According to r²SCAN+rVV10, SrMgPdGe2 in I-4m2 has a density of states within about 0.2 eV of the Fermi level of 0.308 states/eV per atom.

According to LDA, a free-standing 2D crystal of HfSTe in P21/m (thickness 1 layer) has a density of states within about 0.2 eV of the Fermi level of 0.139 states/eV per atom.

At the HISS level, Ir2BiO6 in P-31m (remark: not the ground state) shows a density of states within about 0.2 eV of the Fermi level of 0.117 states/eV per atom, a spin polarisation near the Fermi level of -76.31 % and a largest spin moment on one atom of 0.747 μB.

According to LDA, a (110) slab of Y5Au4Al in P4/mmm (t_film = 10.1 Å) (remark: doubtful) has a density of states within about 0.2 eV of the Fermi level of 0.753 states/eV per atom.

At the vdW-DF2 level, IrRhNi2Al4 in R-3m shows a density of states within about 0.2 eV of the Fermi level of 0.564 states/eV per atom.

At the r2SCAN level, a (0001) slab of VPt3 in P63/mmc (t_film = 6.7 Å) shows a density of states within about 0.2 eV of the Fermi level of 0.845 states/eV per atom, a spin polarisation near the Fermi level of 42.17 % and a largest spin moment on one atom of 1.365 μB.

According to rev-vdW-DF2, Ta4Nb4Mo in I4/mmm has a density of states within about 0.2 eV of the Fermi level of 1.243 states/eV per atom.

At the r²SCAN+rVV10 level, a (100) slab of Fe5Pd7 in C2/m (t_film = 6.6 Å) shows a density of states within about 0.2 eV of the Fermi level of 0.806 states/eV per atom, a spin polarisation near the Fermi level of -63.93 % and a largest spin moment on one atom of 3.478 μB.